## Y3Mg3PdCuAu [P-6]
r2SCAN meta-GGA results
ρλ along the worst axis: 20.0 ×10⁻¹⁶ Ω m²

## LaCu2In [Pmma]
r2SCAN meta-GGA results
ρλ along the worst axis: 19.9 ×10⁻¹⁶ Ω m²
spin polarization of the current: 4 %

## SrAgRu2O8 [C2/m]
r2SCAN meta-GGA results
ρλ along the worst axis: 148 ×10⁻¹⁶ Ω m²
spin polarization of the current: 100 %

## PdSn [P6_3/mmc]
r2SCAN meta-GGA results
ρλ along the worst axis: 13.7 ×10⁻¹⁶ Ω m²

## Ca5Zn2Sn5 [Immm]
r2SCAN meta-GGA results
ρλ along the worst axis: 46.0 ×10⁻¹⁶ Ω m²

## Pd7InP2 [I4/mmm]
r2SCAN meta-GGA results
ρλ along the worst axis: 18.6 ×10⁻¹⁶ Ω m²

## Y3Os8B6 [Fmmm]
r2SCAN meta-GGA results
ρλ along the worst axis: 18.4 ×10⁻¹⁶ Ω m²

## Y2ScAl [Imm2]
r2SCAN meta-GGA results
ρλ along the worst axis: 25.9 ×10⁻¹⁶ Ω m²

## Au4In2Bi [C2/c]
r2SCAN meta-GGA results
ρλ along the worst axis: 20.2 ×10⁻¹⁶ Ω m²

## Cu5Zn6 [Immm]
r2SCAN meta-GGA results
ρλ along the worst axis: 9.48 ×10⁻¹⁶ Ω m²

## Ba3Mg3Al8 [Immm]
r2SCAN meta-GGA results
ρλ along the worst axis: 50.6 ×10⁻¹⁶ Ω m²

## HfZr2AgN [P4/mmm]
r2SCAN meta-GGA results
ρλ along the worst axis: 15.9 ×10⁻¹⁶ Ω m²

## MgPt2AuO6 [Cmmm]
r2SCAN meta-GGA results
ρλ along the worst axis: 107 ×10⁻¹⁶ Ω m²

## Sr2CdPtO6 [P2_1/c]
r2SCAN meta-GGA results
ρλ along the worst axis: 66.6 ×10⁻¹⁶ Ω m²
spin polarization of the current: -100 %

## AuSn2Sb2 [Pbam]
r²SCAN+rVV10 results
ρλ along the worst axis: 18.5 ×10⁻¹⁶ Ω m²

## LaY2Al9 [R-3m]
r2SCAN meta-GGA results
ρλ along the worst axis: 24.3 ×10⁻¹⁶ Ω m²

## Tl2Cu3Br8 [C2/m]
r²SCAN+U+rVV10 results
ρλ along the worst axis: 118 ×10⁻¹⁶ Ω m²

## LaSc2Zn [P4/mmm]
r2SCAN meta-GGA results
ρλ along the worst axis: 233 ×10⁻¹⁶ Ω m²

## iron diboride (FeB2) [Pmmn]
r2SCAN meta-GGA results
ρλ along the worst axis: 47.0 ×10⁻¹⁶ Ω m²

## Mg2Rh3Al [Cmmm]
r2SCAN meta-GGA results
ρλ along the worst axis: 10.7 ×10⁻¹⁶ Ω m²

## Sc4Ir2Zn [R-3m]
r2SCAN meta-GGA results
ρλ along the worst axis: 15.8 ×10⁻¹⁶ Ω m²

## Mn2Pd8Te [Immm]
r2SCAN meta-GGA results
ρλ along the worst axis: 25.1 ×10⁻¹⁶ Ω m²

## AlSnS2 [R-3m]
r2SCAN meta-GGA results
ρλ along the worst axis: 53.2 ×10⁻¹⁶ Ω m²

## Ag2Br4Cl [C2/m]
r²SCAN+rVV10 results
ρλ along the worst axis: 513 ×10⁻¹⁶ Ω m²